Calculated properties

| Compound | System | Method | Remark | Kinetic energy of the NH3 along the normal (at 13.3 fs) [eV] | Kinetic energy of the NH3 along the normal (at 29.8 fs) [eV] | Kinetic energy of the NH3 along the normal (at 52.3 fs) [eV] | Kinetic energy of the NH3 along the normal (at 79.3 fs) [eV] | Kinetic energy of the NH3 along the normal (at 112.3 fs) [eV] |
|---|---|---|---|---|---|---|---|---|
| pristine TiN(100) after an uptake of 8.4 H atoms nm⁻² | recoil ejection of NH3 from the surface, COM kick to NH₃ along the outward normal, E_recoil = 1.492 eV, 1 N-Ti bond to slab, group's N at depth 0.65 Å from topmost atom, A_cell = 0.71 nm², T = 0 K, one run | r2SCAN molecular dynamics | may be off, as the trajectory didn't conserve energy well | 1.07 | 0.61 | 0.34 | 0.24 | 0.19 |